Simulation summary

* Ga2AlBi3 (space group P3m1), Tl substituting for Al, 1 in 4: DFT-PBEsol lattice constant a 4.514 Å, lattice constant c 11.05 Å, mean distance from the doped site to its 4 nearest neighbours 2.915 Å, change in volume per atom 1.992 %
* Sb₄Se₃Te₃ (space group Cm, monoclinic), two-dimensional crystal, number of layers: 1: PBE+D3(BJ) cleavage energy 0.43 J/m2